Computed values

crystal & space group & case & functional & result \\
\hline
SrHf$_7$ & Pmm2 & - & MS2 & electronic DOS in a window of about ±0.2 eV centered on the Fermi energy 0.829 states/eV per atom \\
GaHF & F-43m & at 12 GPa & PBE & theoretical band-gap energy 0.0 eV \\
Li$_2$FeCrF$_7$ & Imm2 & - & PBE+U & theoretical lowest unoccupied minus highest occupied band energy on the Brillouin-zone sampling grid (can exceed the band gap, 0 if smaller than 0.1 eV) 2.74 eV \\
Ru3NiSi4 & Pm & - & SevenNet-0 (machine-learned potential) & volume per atom 13 A^3/atom \\